Calculated properties

r2SCAN run on SrScPt2 [R-3m] finished: L* (CIELAB colour) = 77, a* = -3, colour coordinate b* = 2, colour coordinate C* (CIELAB) = 4